Calculated properties

Crystal, System, Method, Remark, "Bulk-to-free-surface segregation energy of an interstitial solute, bulk Al₃Sc to Al₃Sc fracture surface (negative ⇒ segregation favoured) [eV]"
interstitial B at the coincidence interface of Al3Sc(111) with Si-terminated 3C-SiC(111), "area per solute 1.16 nm², supercell with 4:13 surface cells, rotation angle 13.9°, in-plane strains in SiC of 4.1% and 4.1%", DFT (r2SCAN), "not checked against measurements; an idealized interface, with no sites tried inside the SiC; the conductor would break within itself first", -0.96